1. Cu2O (Pn-3m), Cl on O's site next to Mg on Cu's site: r²SCAN (remark: Cl_O–Mg_Cu(0) can rearrange into a lower defect; Cl_O–Mg_Cu can rearrange into a lower defect) (+/0) level relative to the valence band maximum -0.07 eV, (0/−) level relative to the valence band maximum 0.95 eV
2. dibarium trisilicate (Ba2Si3O8) (P21/c), barium-site potassium, on the 4e position, fractional coordinates 0.08, 0.23, 0.11: r²SCAN with HSE06 band edges (remark: further charges may be stable) (0/−) level relative to the valence band maximum 1.81 eV, (0/−) level's depth below the conduction band minimum 4.49 eV
3. Zn3BeS4 (I-42m), zinc-site aluminum, 4d site at (0, 0.5, 0.25): r²SCAN with HSE06 band edges (remark: further charges may be stable) (+/−) level relative to the valence band maximum 3.57 eV, (+/−) level's depth below the conduction band minimum 0.43 eV
4. BaSm2PtO5 (P4/mbm), Sm vacancy: r²SCAN with HSE06 band edges (remark: further charges may be stable; 4f levels left out) (2−/3−) level relative to the valence band maximum 1.02 eV, (2−/3−) level's depth below the conduction band minimum 2.88 eV
5. Sr3BN3 (P4/mmm), C on N's site, site 2g at 0 0 0.34: HSE06 (0/−) level relative to the valence band maximum 0.03 eV, (0/−) level's depth below the conduction band minimum 1.30 eV
6. beta-Ga2O3 (C2/m), C on O's site next to Ti on Ga's site: r²SCAN (3+/+) level relative to the valence band maximum 1.04 eV, (+/−) level relative to the valence band maximum 2.33 eV
7. zinc-blende gallium monophosphide, gallium-site magnesium: DD-RSH-CAM (0/−) level relative to the valence band maximum 0.06 eV, (0/−) level's depth below the conduction band minimum 2.26 eV; vs experimental value: GaP (F-43m): defect level above the valence band 59.9 meV, or 0.0599 eV (for Mg, acceptor), defect level above the valence band 60 meV (for Mg, acceptor, Ga site, low temperature)
8. Nb2S9 (P-1), sulfur-site arsenic, on the 2i (0.01, 0.58, 0.79) site: HSE06 (remark: further charges may be stable) (0/−) level relative to the valence band maximum 0.81 eV, (0/−) level's depth below the conduction band minimum 1.23 eV
9. beta-SeO2 (Pmc21), interstitial H: r²SCAN+rVV10 with HSE06 band edges (remark: The perfect crystal gains by a distortion that a defect or a carrier set off in another calculation, so it is probably unstable at 0 K, and these numbers are for the undistorted form) (+/0) level relative to the valence band maximum 3.23 eV, (+/0) level's depth below the conduction band minimum 1.96 eV, (0/−) level relative to the valence band maximum 3.26 eV, (0/−) level's depth below the conduction band minimum 1.94 eV
10. GST-124 (GeSb2Te4) (R3m), antisite germanium on the antimony sublattice, site 3a: 0 0 0.57: HSE06 (0/−) level relative to the valence band maximum 0.00 eV, (0/−) level's depth below the conduction band minimum 0.40 eV
11. lanthanum calcium oxoborate (Ca4LaO(BO3)3) (Cm), oxygen vacancy, site 2a: 0.17 0 0.08: DD-RSH-CAM (remark: further charges may be stable) (2+/+) level relative to the valence band maximum 4.24 eV, (2+/+) level's depth below the conduction band minimum 3.82 eV, (+/0) level relative to the valence band maximum 5.94 eV, (+/0) level's depth below the conduction band minimum 2.11 eV, (0/−) level relative to the valence band maximum 7.01 eV, (0/−) level's depth below the conduction band minimum 1.04 eV
12. AgTaS3 (Cmcm), F on S's site, site 4c at 0 0.9 0.25: r²SCAN with HSE06 band edges (+/0) level relative to the valence band maximum 0.36 eV, (+/0) level's depth below the conduction band minimum 0.03 eV